First-principles data

* β-phase Ga2O3(010) surface after hydroxylation, with areal densities of 5.8 nm⁻² for terminal OH and 5.8 nm⁻² for bridging OH, reaction O-GaMe2* + H2O → O-GaMe(OH)* + CH4 (co-reactant's ligand exchange; following O-H* + GaMe3 → O-GaMe2* + CH4; the grafted Ga is bonded to one O and one OH of the surface), A = 1.37 nm² per surface cell: transition-state theory on rev-vdW-DF2//r2SCAN+rVV10 (remark: r2SCAN+rVV10 missed its lab check on barriers) log10[k(300 °C)/s⁻¹], starting from the adsorbed state 6.2, log10[k(400 °C)/s⁻¹], starting from the adsorbed state 7.1
* gas-phase dissociative ionization e⁻ + SiCpH2 → SiCpH⁺ + H + 2 e⁻: B2GP-PLYP-D3(BJ)//ωB97X-D3(BJ) (remark: not checked against measurements) reaction threshold energy from thermochemistry at 0 K 9.58 eV
* amorphous Si3N4 with surface densities of 4.3 NH2 and 4.3 NH per nm², reaction [C4H10O3Si]H* + MoO2Cl2 → [C4H10O3Si]MoO2Cl* + HCl at a full inhibitor layer of butyltrihydroxysilane (bound by Si(nBu)(OH)3 + NH2* → SiC4H11O3* + NH3; 3.4 per nm²), 1.16 nm² surface unit cell, gas-phase pressure of 10 Pa: transition-state theory on optB88-vdW//r2SCAN+rVV10 (remark: not checked against measurements; an unconfirmed saddle; its edge-sharing tetrahedra may be unusually reactive; one patch of a glass that a learned potential made; the slab has a lower form; with estimated vibrations) activation energy for reaction out of the adsorbed state from the Arrhenius equation at 400 °C 0.60 eV, log10 of the first-order rate constant for reaction of the adsorbed species, in s⁻¹, at 400 °C 8.7, base-10 logarithm of the reactive sticking coefficient, 400 °C -4.9
* P21/c monoclinic phase of HfO2 with Lu dopants on 12.5% of cation sites and Nb co-dopants on 12.5%, zero external stress, random alloy modelled by one Hf24Lu4Nb4O64 SQS: HSE06 on r2SCAN+rVV10 geometries (remark: not checked against measurements) computed band gap (counting any defect levels) 4.31 eV
* reactant complex of the gas-phase abstraction Ir(acac)(cod) + H → Ir(CH3C(O)CHC(CH2)O)(cod) + H2, doublet; acac: acetylacetonate, cod: 1,5-cyclooctadiene: PBE0-D3(BJ)//ωB97X-D3(BJ) (remark: not checked against measurements) H_rel (298 K, separated reactants as zero) -125.5 kJ/mol
* clean (0001) surface of ruthenium, surface Ru atom (bonded to 9 Ru, and to Hf of the adsorbate; level with the adsorbate-free surface's top heavy atom) beside reacted HfCp2Me2 (split into C11H13Hf (on Ru) and CH3 (on Ru)), coverage 0.99 × 10¹⁴ cm⁻²: r2SCAN+rVV10 (remark: other products may be lower) length of the shortest ruthenium–ruthenium bond 2.58 Å, longest Ru–Ru bond 2.75 Å, distance from surface Ru to the bonded Hf atom of the adsorbate 2.81 Å
* bare Ir(111), surface Ir atom (bonded to 9 Ir, and to Cl and Si of the adsorbate; level with the adsorbate-free surface's top heavy atom) beside reacted SiH2Cl2 (split into Cl2Si (on Ir) and 2 × H (on Ir)), coverage 0.98 per nm²: RPBE ΔSCF on r2SCAN+rVV10 geometries (remark: its lab check passed, but had no case like this; other products may be lower) Ir 4f7/2 binding energy (referenced to the Fermi level, calibrated to one measured line) 60.45 eV, ΔE_B(Ir 4f7/2) relative to the substrate line -0.36 eV
* amorphous InGaZnO4 of low density (5.24 g/cm³), O atom (bonded to 2 In and 1 Ga; 2.79 Å from the defect) at an O vacancy holding two H (charge +2; as one H on metal and a hydroxyl; the missing O was bonded to 2 Ga and 2 Zn; nearest metals Ga at 1.8 Å, Ga at 1.9 Å, Zn at 2.6 Å, Zn at 3.4 Å and Zn at 3.6 Å): r2SCAN (remark: not checked against measurements; a learned potential made the glass; includes a lasting rearrangement of the glass; without the cell's charged background, about 0.2 eV higher per unit of positive charge; with the core hole its sign may differ) O 1s binding energy shift in the initial-state approximation, relative to the O mean in the pristine film 0.13 eV, O 1s binding energy shift in the initial-state approximation, relative to the same atom without the defect 0.16 eV
* amorphous InGaZnO_x (In/Ga/Zn molar ratio 3/2/1), O atom (bonded to 2 In and 2 Ga; 3.61 Å from the defect) at interstitial H (charge +1; as a hydroxyl; nearest metals Zn at 2.4 Å, Ga at 2.5 Å, In at 2.6 Å, In at 2.9 Å and Ga at 3.0 Å): r2SCAN (remark: not checked against measurements; a learned potential made the glass; without the cell's charged background, about 0.2 eV higher per unit of positive charge; with the core hole its sign may differ) O 1s binding energy shift in the initial-state approximation, relative to the O mean in the pristine film 0.52 eV, O 1s binding energy shift in the initial-state approximation, relative to the same atom without the defect 0.13 eV
* polar orthorhombic (Pca21) Hf0.5Zr0.5O2, (111) film at -2% biaxial strain, one quasi-random Hf16Zr16O64 cell: HSE06 on r2SCAN+rVV10 geometries (remark: not checked against measurements) computed band gap 5.73 eV
* a-Ga-Zn-O (cation ratio Ga:Zn = 1:2), H atom (neighbours Ga at 1.68 Å (which has 4 O), Zn at 1.71 Å (3 O); nearest O at 2.45 and 2.68 Å) at an O vacancy holding one H (charge +1; as H on metal; the missing O was bonded to 1 Ga and 3 Zn; nearest metals Ga at 1.8 Å, Zn at 1.9 Å, Zn at 2.4 Å, Zn at 3.0 Å and Zn at 3.2 Å): LAK on r2SCAN geometries (remark: such values missed their lab check, which had only other elements; a learned potential made the glass) NQCC C_Q for ²H 0.077 MHz, quadrupolar asymmetry parameter η_Q 0.25
* (111) face of bare copper, ordered monolayer of the phosphonic acid C2H7O3P (R-PO(OH)2 → RPO3H* + ½ H2, R = ethyl), 5.21 molecules/nm², 2 per cell: r2SCAN+rVV10 on rev-vdW-DF2 geometries (remark: not checked against measurements) SAM formation energy per molecule vs the unfunctionalized surface and gas-phase precursor (negative if exothermic) -1.67 eV, bare-substrate work function 4.95 eV
* hydroxylated α-Al2O3(0001), with 15.3 bridging OH per nm², reaction O-H* + O-GaEt2* → (O)2GaEt* + C2H6 (later ligand exchange; following O-H* + GaEt3 → O-GaEt2* + C2H6; the grafted Ga is bonded to one O and one OH of the surface), 1.37 nm² cell: transition-state theory on ωB97M-V//r2SCAN+rVV10 (remark: r2SCAN+rVV10 missed its lab check on barriers) log10 of the rate coefficient for crossing the barrier, in s⁻¹, at 100 °C -2.6, log10 of the rate coefficient for crossing the barrier, in s⁻¹, at 200 °C 0.6, log10 of the rate coefficient for crossing the barrier, in s⁻¹, at 300 °C 2.7, log10 of the rate coefficient for crossing the barrier, in s⁻¹, at 400 °C 4.2
* RuAl bicrystal (CsCl structure type) with Ru atoms replaced by Si at its Σ9 (221)[1-10] symmetric tilt boundary, solute coverage 1.25 atoms/nm²: RPBE (remark: not checked against measurements) segregation energy relative to the equivalent site in bulk RuAl (negative if bound), most stable site -1.44 eV
* gas-phase reaction Mo(vtms)(CO)5 → Mo(CO)5 + SiMe3(vinyl), vtms: vinyltrimethylsilane: PBE0-D3(BJ) shortest Mo-C distance to the leaving group in the reactant geometry 2.434 Å, longest Mo-C contact to the leaving ligand before dissociation, in the reactant 2.466 Å, total WMBO to the leaving ligand 0.55, Q_Bader(L), L = leaving ligand, reactant geometry -0.05 e, electronic dissociation energy with fragments kept at their geometries in the reactant 160 kJ/mol
* single N-for-Si substitution in the terminating Si plane of IrSi(011), lattice constants ordered b < a < c: rev-vdW-DF2 (remark: this method missed its lab check on pure metals) E_subst for N replacing Si, with μ(N) = E(NH3, gas) − (3/2)E(H2, gas) and μ(Si) = E(solid Si) per atom 3.62 eV, segregation energy ΔE_seg referenced to a like site 4.5 Å beneath the surface (negative values favour this site) -1.47 eV
* bare InAs(110) surface, reaction Ga (adatom) + In (top layer) → Ga (top layer) + In (adatom) (an adatom's exchange into the top layer), A = 1.57 nm² per surface cell: RPBE//r2SCAN+rVV10 (remark: not checked against measurements) forward reaction barrier, E_a,fwd 0.88 eV, reverse activation energy 1.26 eV
* amorphous InGaZnO_x (In/Ga/Zn molar ratio 3/1/2), Ga atom (bonded to 5 O; 3.19 Å from the defect) at interstitial H (charge -1; as H on metal; nearest metals In at 1.7 Å, Ga at 1.9 Å, Zn at 2.9 Å, Ga at 3.0 Å and Ga at 3.2 Å): LAK on r2SCAN geometries (remark: such values missed their lab check; a learned potential made the glass; usually not the lowest form at this charge) ⁷¹Ga quadrupolar coupling constant C_Q -17.7 MHz
* Ge-doped InGaZnO4 (R3m, 11.1% of In sites substituted, 1.4×10²¹ cm⁻³), host crystal with unmixed Ga and Zn layers at its undoped r2SCAN lattice constants, regularly spaced neutral dopants, without spin-orbit effects: LAK on r2SCAN geometries (remark: the same calculation in HSE06 missed its lab check) optical band gap widening of the undoped host with the same number of electrons in the rigid-band model 1.323 eV, optical effective mass m*_opt from rigidly filling the undoped host's conduction band with as many electrons 0.466 mₑ, unscreened ħω_p (undoped host, rigid bands, same electron concentration) 2.01 eV
* SiO2 on unstrained Si0.25Ge0.75(001), Ge atom (bonded to 1 H at 1.53 Å, 1 Si at 2.34 Å and 2 Ge at 2.46 to 2.48 Å; 0.5 Å into the Si0.25Ge0.75 from the interface) in a stack: PBEsol ΔSCF on HSE06 geometries (remark: atoms' shifts narrowly missed their lab check; one small model of the interface; the alloy is an ordered stand-in) germanium 2p binding energy minus its average over the interior of the Si0.25Ge0.75 0.17 eV, initial-state Ge 2p binding-energy shift with respect to the average line position in the Si0.25Ge0.75 interior -0.08 eV, final-state contribution to the Ge 2p core-level shift relative to the mean line inside the Si0.25Ge0.75 0.25 eV
* SiBrI2⁻ formation by electron attachment to gas-phase SiBr2I2 with loss of a neutral bromine atom: PBE0-D3(BJ)//ωB97X-D3(BJ) (remark: not checked against measurements) reaction threshold energy from thermochemistry at 0 K 0.48 eV
* isolated neutral He–Ba atom pair, interaction energy as a fraction of the bare internuclear repulsion, lowest state identified: scalar-relativistic r2SCAN (remark: not checked against measurements) V(r)/[Z₁Z₂e²/(4πε₀r)] at a separation of 1.4 Å 0.00754, V(r)/[Z₁Z₂e²/(4πε₀r)] at a separation of 1.5 Å 0.00582, V(r)/[Z₁Z₂e²/(4πε₀r)] at a separation of 1.6 Å 0.00445, V(r)/[Z₁Z₂e²/(4πε₀r)] at a separation of 1.8 Å 0.00257, V(r)/[Z₁Z₂e²/(4πε₀r)] at a separation of 2 Å 0.00151, V(r)/[Z₁Z₂e²/(4πε₀r)] at a separation of 2.2 Å 0.000955
* amorphous In-Ga oxide (In:Ga = 3:1), O atom (bonded to 4 In; 3.91 Å from the defect) at interstitial H (charge -1; as a hydroxyl; nearest metals Ga at 2.5 Å, Ga at 2.5 Å, In at 2.5 Å, In at 2.6 Å and In at 2.7 Å): r2SCAN (remark: not checked against measurements; a learned potential made the glass; metals trap two of the electrons, and in HSE06 such forms are almost never as stable as charge +1; without the cell's charged background, about 0.2 eV higher per unit of positive charge; with the core hole its sign may differ) O 1s binding energy shift in the initial-state approximation, relative to the O mean in the pristine film 0.19 eV, O 1s binding energy shift in the initial-state approximation, relative to the same atom without the defect -0.07 eV
* fluorinated rutile SnO2(110), with 4.7 terminal F and 4.7 bridging F per nm², etch step *SnF + *O + HF(g) + HF(g) → *SnF-F + *O-H + HF(g) (HF splitting its H-F bond over SnF and O, with a second HF as the proton's relay), simulation cell of 1.29 nm²: RPBE//r2SCAN+rVV10 (remark: not checked against measurements; other bonds change too; sensitive to the slab's thickness; the product isn't quite the equation's) E(separated products) − E(separated reactants) 1.72 eV, reaction energy from separated reactants to adsorbed products 1.49 eV, E_des of the gaseous product 0.23 eV